BeV4Se7S (R3m, No. 160) by r²SCAN -> net magnetic moment μ 0.46 Bohr magnetons per atom
TaWReBe (F-43m, No. 216) by r²SCAN -> net magnetic moment μ 0.00 Bohr magnetons per atom
Sc2TiS5 (C2) by r²SCAN -> net magnetic moment μ 0.00 Bohr magnetons per atom
MgBe2Al2N4 (P-3m1, No. 164) by HSE -> net magnetic moment μ 0.00 Bohr magnetons per atom
Y4ZnS3 (I4/mmm, No. 139) by r²SCAN -> net magnetic moment μ 0.00 Bohr magnetons per atom
K4NaLiP18 (P1, No. 1) by r²SCAN -> net magnetic moment μ 0.00 Bohr magnetons per atom
Rb3Cu5O4 (P-1, No. 2) by r²SCAN -> net magnetic moment μ 0.00 Bohr magnetons per atom
Dy2PCl2 (P-3m1, No. 164) by r²SCAN (remark: 4f moments left out) -> net magnetic moment μ 0.00 Bohr magnetons per atom
AuScO2 (R-3m, No. 166) by HSE -> net magnetic moment μ 0.00 Bohr magnetons per atom
CsRu(CN)3 (P4bm, No. 100) by r2SCAN+rVV10 -> net magnetic moment μ 0.00 Bohr magnetons per atom
zinc aluminum telluride (Pc, No. 7) by HSE -> net magnetic moment μ 0.00 Bohr magnetons per atom
ReMnB2 (Amm2, No. 38) by r²SCAN -> net magnetic moment μ 0.00 Bohr magnetons per atom